Computed values

[PBEsol+SOC] orthorhombic TaRh (No. 51), same cell size and shape as MoRh: calculated electronic band gap = 0.00 eV [experiment: unstrained TaRh (phase not stated): band gap = 0 eV (a metal, no gap)]
[GGA-PBEsol] orthorhombic Ta4ZrNbW2Co4 (No. 38), +1.5% biaxial strain parallel to (001), zero out-of-plane strain: calculated electronic band gap = 0.00 eV